- Hf4Fe (space group I4/m), (100) slab, 7.7 Å film: r²SCAN mean distance to the nearest neighbour 2.646 Å, distance between the film's outermost nuclei 6.779 Å, shortest distance between two atoms 2.550 Å
- NaAuC2 (space group P4/mmm), (110) surface, 13.1 Å film: DFT-LDA electron affinity 4.61 eV
- TaNb4C5 (space group R-3m), neutral Nb vacancy (VNb) (site 2 of 2), 40-atom cell, from the pure elements: GGA-PBEsol defect formation energy 5.18 eV
- LiNbO3-type lithium tantalate, Ta-site Au (AuTa), 1 in 14: optB86b-vdW (remark: doubtful: it includes the strain energy of another functional's geometry) substitution energy 11.67 eV
- ScPtAg (space group P4/nmm), (100) surface, 8.7 Å film: HSE (remark: doubtful) density of states within about 0.2 eV of the Fermi level 0.385 states/eV per atom
- HgGeS (space group P3m1): GGA-PBEsol volume 24.4 Å³/atom
- stannite copper zinc germanium selenide (space group I-42m), Zn-site Al (AlZn), 1 in 4: PET-MAD-S 1.6 (machine-learned potential) substitution energy -0.06 eV
- MgMnVP2O8F2 (space group P-1), neutral P vacancy (Vac_{P}), 30-atom cell: vdW-DF-cx net spin moment of the cell 7 μB, largest spin moment on one atom 3.267 μB
- CaCoSb2 (space group P4/nmm), (101) slab, 7.8 Å film: MGGAC work function 4.77 eV
- Na2ZnSn2S6 (space group Fdd2), Li substituting for Na, 1 in 8: PET-OMat-S (machine-learned potential) substitution energy 0.12 eV
- Ti3InS6 (space group R-3), In-site Al (AlIn), 1 in 4: r²SCAN density of states within about 0.4 eV of the Fermi level 0.593 states/eV per atom
- Ca3Sn5 (space group Cmcm): SCAN+rVV10 (remark: doubtful: it includes the strain energy of another functional's geometry) energy of formation -0.62 eV/atom
- MnHg7S8 (space group P-4m2), far pair: TM net spin moment of the cell 9.926 μB, largest spin moment on one atom 4.243 μB
- RbCl2F (space group P4/mmm): HSE hole mass (harmonic mean over directions) 2.593 m_e
- MgPbSSe (space group P-6m2): DFT-LDA mean electron mass 0.65 m_e
- Sc5Ag4In (space group P4/mmm), (110) slab, 9.6 Å film: HSEsol work function 3.81 eV
- Ru3Co2 (space group P-3m1), (10-10) slab, 6.8 Å film: HSE theoretical band gap 0.00 eV
- La3ScZn4 (space group P4/mmm), neutral antisite Zn on the La sublattice (ZnLa) (12-fold site), 32-atom cell: HSE density of states within about 0.4 eV of the Fermi level 0.728 states/eV per atom
- Ga13Pb2Al10N25 (space group P1), far pair: HSE lattice constant a 7.806 Å, lattice constant b 9.558 Å, lattice constant c 9.566 Å, shortest distance between the two Pb atoms 5.396 Å
- YRuRhSn (space group F-43m): DFT-LDA density of states within about 0.2 eV of the Fermi level 0.155 states/eV per atom, mean Fermi velocity 4.174 10⁵ m/s
- Ti2MoAl3, (100) film, about 8 Å thick (on the ordered crystal's own axes): vdW-DF-cx density of states within about 0.2 eV of the Fermi level 0.614 states/eV per atom
- IrGeP (space group Pmn21): r²SCAN lattice constant a 2.905 Å, lattice constant b 5.387 Å, lattice constant c 6.102 Å, density 10.29 g/cm³, mean distance to the nearest neighbour 2.358 Å, shortest distance between two atoms 2.349 Å
- Y6RuRh5 (space group Cmmm), (010) surface, 14.3 Å film: r²SCAN+SOC (remark: doubtful: it includes the strain energy of another functional's geometry) surface energy 1.45 J/m2
- MgCd2Se3 (space group Cm), P substituting for Se (site 2 of 6), 1 in 12: PBEsol+D3 (remark: doubtful: it includes the strain energy of another functional's geometry) substitution energy 2.29 eV